Calculated properties

YNi4PSe4 (P3m1) by r2SCAN+rVV10 (remark: the magnetic order is undecided) -> maximum local magnetic moment 1.16 Bohr magnetons, μ_0M_s 0.08 T, spin polarization ratio at the Fermi energy (absolute value) 13 %
monoclinic CuMo₂F₈ (P2/m) by r2SCAN+U -> maximum local magnetic moment 1.72 Bohr magnetons, μ_0M_s 0.37 T
hexagonal CsCr₃Se₄ (P6/mmm) by DFT (r2SCAN) (remark: the magnetic order is undecided) -> maximum local magnetic moment 3.16 Bohr magnetons, μ_0M_s 0.00 T, spin polarization ratio at the Fermi energy (absolute value) 0.00 %, energy gain of the FM state over the most stable alternative spin configuration -87 meV per magnetic atom
trigonal Mg₅CrAs₄ (P3m1) by r2SCAN+rVV10 -> maximum local magnetic moment 3.27 Bohr magnetons, μ_0M_s 0.01 T, spin polarization ratio at the Fermi energy (absolute value) 15 %